First-principles data

Calculations on Ti6HfAl intermetallic in P-6m2 with MACE-MPA-0 (machine-learned potential) yield a minimum optical phonon frequency ω_min at the Γ point (imaginary modes negative) of 86.73 cm⁻¹.
Calculations on ReO3-type WO3 (+3.6% isotropic strain within the (111) plane) with mBJ yield a calculated Eg (direct) of 2.558 eV. Measurements on unstrained WO3 (P21/c) find a smallest direct gap of 3.5 eV (direct optical gap, photoelectrochemical).
With GGA-PBEsol, we obtain for Ni2AgSb (nickel silver antimonide) in Fm-3m a θD from elastic constants of 248.5 K.
With LDA, we obtain for KClF6 in R-3 (remark: doubtful: it includes the strain energy of another functional's geometry) an enthalpy of formation of -1.53 eV/atom.